r2SCAN+rVV10 predicts that a (0001)-oriented Mg3Nb6O11 surface (space group P-3m1) has a surface energy per unit area of 1.80 J/m^2.

r2SCAN predicts that the (221) surface of MgF2 (space group Pbcn) has a surface energy per unit area of 0.87 J/m^2.

r2SCAN predicts that ZrTaC (space group Pnma) has a ρ_calc of 10.25 g/cm³, an energy above the lowest-energy combination of other phases of 75 meV atom⁻¹, an atomization energy per atom of 7.74 eV atom⁻¹ and a DOS(E_F) of 0.48 per eV per atom.

r2SCAN+rVV10 predicts that a (221)-oriented TiNbTc2 surface (space group Fm-3m) has a work function φ of 4.09 eV.

r2SCAN predicts that a (110)-oriented SrPd2Al surface (space group Pnma) has a surface energy per unit area of 0.90 J/m^2.

r2SCAN gives KCdGe (space group P21/c) a compression modulus of 28 GPa.

HSE06, as a correction to r2SCAN+rVV10 predicts that the (010) surface of orthorhombic MgGeN2 (space group Pna21) (atoms: as cut) has a HSE06 ionization potential of 6.29 eV and an electron affinity (EA) from the HSE06 hybrid functional of 2.11 eV.

r2SCAN predicts that the (11-20) surface of Ca3PdCu (space group R3) has a surface energy per unit area of 0.70 J/m^2.

r2SCAN predicts that a (001)-oriented Gd4C2Cl5 surface (space group Immm) has a work function φ of 2.13 eV.

r2SCAN gives Ir3Si2 (space group Pnma) a formation enthalpy of -0.41 eV atom⁻¹.

r2SCAN predicts that Ba2Ni2CuN2 (space group Cmce) has a compression modulus of 78 GPa.

HSE06 gives Ba7In2Se6F8 (space group C2/m) a calculated bandgap of 2.17 eV.

r2SCAN gives a (111)-oriented Sc2GaP surface (space group Cmcm) a surface energy per unit area of 1.02 J/m^2.

r2SCAN gives Sc3Fe3InGa8 (space group Pm-3m) a V/N of 15.9 Å^3/atom.

r2SCAN predicts that the (20-21) surface of Zr2ZnN (space group P63/mmc) has a surface energy per unit area of 1.63 J/m^2.

r2SCAN+rVV10 predicts that CuCd2GaTe4 (space group I-42m) has a calculated bandgap of 0.80 eV.

PBEsol predicts that a (023)-oriented Y4CdS2 surface (space group Cmcm) has a work function φ of 3.12 eV.

r2SCAN predicts that a (111)-oriented orthorhombic platinum monosilicide surface (space group Pnma) has a surface energy per unit area of 1.36 J/m^2.

RPBE gives a (001)-oriented BaPd5Si2 surface (space group Immm) an E_ad of H using RPBE of -0.15 eV.

PBEsol predicts that a (20-1)-oriented Cu2ZrTe3 surface (space group C2/m) has a work function φ of 4.44 eV.

r2SCAN predicts that the (010) surface of Ba2La2O5 (space group Pbam) has a r2SCAN-calculated energy of nondissociative adsorption of H2 of -0.09 eV.

r2SCAN predicts that the (101) surface of Zr3TaSi2 (space group Fmm2) has a surface energy per unit area of 2.29 J/m^2.

r2SCAN+rVV10 gives HgZn2S3 (space group Imm2) a ρ_calc of 5.59 g/cm³, an energy above the lowest-energy combination of other phases of 21 meV atom⁻¹ and an atomization energy per atom of 2.93 eV atom⁻¹.

HSE06 gives InB3O6 (space group Ibam) a net spin moment of 0.00 μB per atom.

r2SCAN+rVV10 predicts that NaZr2Cl6F2 (space group Immm) has a formation enthalpy of -2.53 eV atom⁻¹.

r2SCAN predicts that the (110) surface of Mg3Nb2O8 (space group C2/m) has a surface energy per unit area of 1.07 J/m^2.

r2SCANh predicts that LuBi24Ga7O48 (space group Cm) has a calculated band gap with SOC of 3.10 eV and a ρ_calc of 8.45 g/cm³.

r2SCAN predicts that a (101)-oriented beta1-NiZn surface (spin polarization neglected) has a work function φ of 4.85 eV.

r2SCAN predicts that the (110) surface of NiRuCuSi (space group F-43m) (remark: on (110), O next to Cu and Ru, H to Cu, Ni and Ru) has a r2SCAN final-state (FS) energy of H2O split into neighbouring adsorbates of -0.68 eV.

r2SCAN predicts that K2P (space group R-3m) has a calculated direct gap E_g^dir of 0.53 eV.

r2SCAN gives Rb2V3O8 (space group P4bm) a shear modulus of 22 GPa and a tensile modulus of 56 GPa.

HSE06 gives PbTm2S4 (space group Pnma) (remark: 4f levels left out) a calculated bandgap of 3.08 eV.